ordered In<sub>0.5</sub>Ga<sub>0.125</sub>Al<sub>0.375</sub>Sb (#8) by PET-OMAD-S+D3(BJ) (machine-learned potential) -> E<sub>form</sub> -0.01 eV atom⁻¹
Au<sub>8</sub>Ga<sub>2</sub>Sb (#12) by r²SCAN -> E<sub>form</sub> -0.03 eV atom⁻¹
Co<sub>2</sub>Pd<sub>3</sub>Ni<sub>2</sub> (#160) by GGA-PBEsol -> E<sub>form</sub> 0.09 eV atom⁻¹
VMoGe<sub>4</sub> (#67) by GGA-PBEsol -> E<sub>form</sub> -0.24 eV atom⁻¹